DFT results

[r2SCAN+rVV10] CsPdI2Br6 in C2: Cs 5p orbital occupancy per atom = 6.0, band center ε_5p − E_VBM of occupied Cs states = -7.59 eV, Pd 4d orbital occupancy per atom = 8.7, band center ε_4d − E_VBM of occupied Pd states = -3.08 eV, I 5p orbital occupancy per atom = 4.8, band center ε_5p − E_VBM of occupied I states = -1.92 eV
[DFT-r2SCAN] Ba₂Pd₂Au₁₅ in No. 166: Ba 5p orbital occupancy per atom = 6.0, occupied Ba 5p band centre relative to EF = -13.51 eV, Pd 4d orbital occupancy per atom = 9.6, occupied Pd 4d band centre relative to EF = -1.77 eV, Au 5d orbital occupancy per atom = 9.8, occupied Au 5d band centre relative to EF = -4.35 eV
[DFT-r2SCAN] KAg₂PS₄ in No. 121: K 3p orbital occupancy per atom = 6.0, band center ε_3p − E_VBM of occupied K states = -13.74 eV, Ag 4d orbital occupancy per atom = 9.9, band center ε_4d − E_VBM of occupied Ag states = -3.60 eV, P 3p orbital occupancy per atom = 2.8, S 3p orbital occupancy per atom = 4.8
[DFT-r2SCAN] NaLi2BeF6 in C2/c: F 2p orbital occupancy per atom = 5.6, band center ε_2p − E_VBM of occupied F states = -1.33 eV
[r2SCAN+rVV10] KLiAg₂Cl₆ in No. 1: K 3p orbital occupancy per atom = 6.0, occupied K 3p band centre relative to EF = -12.26 eV, Ag 4d orbital occupancy per atom = 9.5, occupied Ag 4d band centre relative to EF = -3.60 eV, Cl 3p orbital occupancy per atom = 5.6, occupied Cl 3p band centre relative to EF = -2.48 eV
[r2SCAN+rVV10] C₇H₄AgNO₅ in No. 14: Ag 4d orbital occupancy per atom = 9.8, band center ε_4d − E_VBM of occupied Ag states = -2.28 eV, C 2p orbital occupancy per atom = 2.5, band center ε_2p − E_VBM of occupied C states = -5.06 eV, O 2p orbital occupancy per atom = 4.6, band center ε_2p − E_VBM of occupied O states = -4.13 eV
[DFT-r2SCAN] V5W11 in P4/mmm: V 3d orbital occupancy per atom = 3.9, occupied V 3d band centre relative to EF = -1.68 eV, W 5d orbital occupancy per atom = 5.0, occupied W 5d band centre relative to EF = -2.56 eV
[DFT-r2SCAN] Au₃Ge₂Sb₂ in No. 12: Au 5d orbital occupancy per atom = 9.6, occupied Au 5d band centre relative to EF = -5.15 eV, Ge 4s orbital occupancy per atom = 1.6, occupied Ge 4s band centre relative to EF = -8.60 eV, Ge 4p orbital occupancy per atom = 2.7, occupied Ge 4p band centre relative to EF = -3.73 eV
[r2SCAN+rVV10] La2SnTe4 in C2/m: La 5d orbital occupancy per atom = 1.8, La 4f orbital occupancy per atom = 0.2, band center ε_4f − E_VBM of occupied La states = -1.28 eV, Sn 5s orbital occupancy per atom = 1.9, band center ε_5s − E_VBM of occupied Sn states = -5.68 eV, Sn 5p orbital occupancy per atom = 1.8
[r2SCAN+U] VSb2O5 in Pnma: O 2p orbital occupancy per atom = 4.9, band center ε_2p − E_VBM of occupied O states = -4.03 eV
[r2SCAN+U] KCu2H3Se2O10 in C2/m: Se 4p orbital occupancy per atom = 1.4, band center ε_4p − E_VBM of occupied Se states = -5.74 eV, O 2p orbital occupancy per atom = 5.0, band center ε_2p − E_VBM of occupied O states = -2.98 eV
[DFT-r2SCAN] Sr₂Pt₃ZnGe₄ in No. 115: Ge 4p orbital occupancy per atom = 3.2, occupied Ge 4p band centre relative to EF = -3.35 eV
[DFT-r2SCAN] Ti₆VSb₂ in No. 189: Ti 3d orbital occupancy per atom = 3.0, occupied Ti 3d band centre relative to EF = -1.49 eV, V 3d orbital occupancy per atom = 4.1, occupied V 3d band centre relative to EF = -1.57 eV, Sb 5s orbital occupancy per atom = 1.5, occupied Sb 5s band centre relative to EF = -10.49 eV
[r2SCAN+rVV10] C₄H₁₂O₃P₂ in No. 15: O 2p orbital occupancy per atom = 5.0, band center ε_2p − E_VBM of occupied O states = -2.18 eV
[DFT-r2SCAN] YMgCo₂Ge₂ in No. 164: Ge 4p orbital occupancy per atom = 3.4, occupied Ge 4p band centre relative to EF = -3.35 eV
[DFT-r2SCAN] Eu2Cu5Al5 in Pmmm: Al 3p orbital occupancy per atom = 2.4, occupied Al 3p band centre relative to EF = -3.10 eV